thermal ALD of Mo on Mo(110) from MoOCl4, then SiH(CH3)3, doses: 10 Pa for 2 s then 100 Pa for 10 s, with 5 s purges; a mean-field microkinetic model on RPBE//rev-vdW-DF2 (worse than guessing on published processes) (remark: this model missed its lab check; some by-products' volatility is assumed; saturation is unsure, as dense layers rebuild the surface; no growth of Mo, with solid C favoured; that may be false, as this functional puts deposition too far uphill); net Mo atom uptake per ALD cycle at 200 °C: 0.00 atoms/nm²